Formula; Symmetry; Case; Functional; Result
CsScTe₂; R-3m, no. 166; temperature: 900, bands: hse06, carriers: electrons, doping: 19; r²SCAN's bands fitted to HSE06's (with spin-orbit coupling); bandgap of the input band structure (HSE06 with SOC) 1.29 eV
Ru₇Pd₅As₃₆; P-3, no. 147; -; r²SCAN, Reuss's bound at 300 K; r2SCAN Reuss-averaged bulk modulus at 300 K 116.4 GPa